First-principles data

Calculations on Mg2Mn6CN (space group P4/mmm) with DFT-r2SCAN yield a reflectance at 58.4 nm by TDDFT of 5.8 %, a reflectance at 30.4 nm by TDDFT of 0.30 %, a depth of absorption at 58.4 nm by TDDFT of 13.9 nm and a depth of absorption at 30.4 nm by TDDFT of 27.3 nm.

With DFT-r2SCAN, we obtain for Mn3Al2Ge (space group C2/m) a reflectance at 58.4 nm by TDDFT of 8.1 %, a reflectance at 30.4 nm by TDDFT of 0.20 %, a depth of absorption at 58.4 nm by TDDFT of 19.7 nm and a depth of absorption at 30.4 nm by TDDFT of 38.5 nm.

Calculations on SrZnMoF7 (space group P21/c) with DFT-r2SCAN yield a reflectance at 58.4 nm by TDDFT of 5.18 %, a reflectance at 30.4 nm by TDDFT of 0.89 %, a depth of absorption at 58.4 nm by TDDFT of 9.7 nm and a depth of absorption at 30.4 nm by TDDFT of 14.5 nm.

With DFT (LDA), we obtain for CaV4S8 (space group F-43m) a reflectance at 58.4 nm by TDDFT of 13.8 %, a reflectance at 30.4 nm by TDDFT of 0.21 %, a depth of absorption at 58.4 nm by TDDFT of 12.9 nm and a depth of absorption at 30.4 nm by TDDFT of 48.2 nm.

Calculations on SrCoRuO5 (space group #14) with DFT-r2SCAN yield a reflectance at 58.4 nm by TDDFT of 6.3 %, a reflectance at 30.4 nm by TDDFT of 1.62 %, a depth of absorption at 58.4 nm by TDDFT of 8.7 nm and a depth of absorption at 30.4 nm by TDDFT of 15.2 nm.

Calculations on NbO(AsO4) (space group #62) with DFT-r2SCAN yield a reflectance at 58.4 nm by TDDFT of 4.4 %, a reflectance at 30.4 nm by TDDFT of 0.63 %, a depth of absorption at 58.4 nm by TDDFT of 11.9 nm and a depth of absorption at 30.4 nm by TDDFT of 16.7 nm.

Calculations on MoCr2B4 (space group #71) with DFT-r2SCAN yield a reflectance at 58.4 nm by TDDFT of 37.9 %, a reflectance at 30.4 nm by TDDFT of 0.72 %, a depth of absorption at 58.4 nm by TDDFT of 6.3 nm and a depth of absorption at 30.4 nm by TDDFT of 18.0 nm.

Calculations on RaVS3 (space group #36) with DFT (LDA) yield a reflectance at 58.4 nm by TDDFT of 21.5 %, a reflectance at 30.4 nm by TDDFT of 0.17 %, a depth of absorption at 58.4 nm by TDDFT of 9.7 nm and a depth of absorption at 30.4 nm by TDDFT of 82.1 nm.

Calculations on IrAl5 (space group #140) with DFT (LDA) yield a reflectance at 58.4 nm by TDDFT of 4.1 %, a reflectance at 30.4 nm by TDDFT of 0.25 %, a depth of absorption at 58.4 nm by TDDFT of 38.5 nm and a depth of absorption at 30.4 nm by TDDFT of 55.6 nm.

Calculations on IrAs3O9 (space group #15) with DFT-r2SCAN yield a reflectance at 58.4 nm by TDDFT of 7.8 %, a reflectance at 30.4 nm by TDDFT of 0.68 %, a depth of absorption at 58.4 nm by TDDFT of 8.8 nm and a depth of absorption at 30.4 nm by TDDFT of 20.0 nm.

With DFT-r2SCAN, we obtain for NiAuBi2 (space group #164) a reflectance at 58.4 nm by TDDFT of 3.1 %, a reflectance at 30.4 nm by TDDFT of 0.64 %, a depth of absorption at 58.4 nm by TDDFT of 19.7 nm and a depth of absorption at 30.4 nm by TDDFT of 15.1 nm.

With DFT-r2SCAN, we obtain for CaCoRuO5 (space group #2) a reflectance at 58.4 nm by TDDFT of 7.2 %, a reflectance at 30.4 nm by TDDFT of 1.92 %, a depth of absorption at 58.4 nm by TDDFT of 8.4 nm and a depth of absorption at 30.4 nm by TDDFT of 13.6 nm.

With DFT-r2SCAN, we obtain for Hf3SnC (space group #63) a reflectance at 58.4 nm by TDDFT of 4.85 %, a reflectance at 30.4 nm by TDDFT of 2.97 %, a depth of absorption at 58.4 nm by TDDFT of 23.9 nm and a depth of absorption at 30.4 nm by TDDFT of 7.0 nm.

With DFT-r2SCAN, we obtain for FeCoB3 (space group #63) a reflectance at 58.4 nm by TDDFT of 36.4 %, a reflectance at 30.4 nm by TDDFT of 1.2 %, a depth of absorption at 58.4 nm by TDDFT of 6.0 nm and a depth of absorption at 30.4 nm by TDDFT of 21.7 nm.

With DFT-r2SCAN, we obtain for naquite (FeSi) a reflectance at 58.4 nm by TDDFT of 39.2 %, a reflectance at 30.4 nm by TDDFT of 0.69 %, a depth of absorption at 58.4 nm by TDDFT of 7.8 nm and a depth of absorption at 30.4 nm by TDDFT of 30.0 nm.

With DFT-r2SCAN, we obtain for Y3U2Ru4 (space group #139) a reflectance at 58.4 nm by TDDFT of 4.96 %, a reflectance at 30.4 nm by TDDFT of 2.31 %, a depth of absorption at 58.4 nm by TDDFT of 10.6 nm and a depth of absorption at 30.4 nm by TDDFT of 15.2 nm.

With DFT (LDA), we obtain for Al2AsP (space group P-4m2) a reflectance at 58.4 nm by TDDFT of 3.8 %, a reflectance at 30.4 nm by TDDFT of 0.12 %, a depth of absorption at 58.4 nm by TDDFT of 67.1 nm and a depth of absorption at 30.4 nm by TDDFT of 214.6 nm.

With DFT-r2SCAN, we obtain for Li2US3 (space group #12) a reflectance at 58.4 nm by TDDFT of 5.2 %, a reflectance at 30.4 nm by TDDFT of 0.35 %, a depth of absorption at 58.4 nm by TDDFT of 19.6 nm and a depth of absorption at 30.4 nm by TDDFT of 50.9 nm.

With DFT (LDA), we obtain for monoclinic BaIrO3 (space group #12) a reflectance at 58.4 nm by TDDFT of 18.6 %, a reflectance at 30.4 nm by TDDFT of 1.72 %, a depth of absorption at 58.4 nm by TDDFT of 4.5 nm and a depth of absorption at 30.4 nm by TDDFT of 17.2 nm.

With DFT-r2SCAN, we obtain for MgAs2 (space group #12) a reflectance at 58.4 nm by TDDFT of 4.6 %, a reflectance at 30.4 nm by TDDFT of 0.12 %, a depth of absorption at 58.4 nm by TDDFT of 52.6 nm and a depth of absorption at 30.4 nm by TDDFT of 79.5 nm.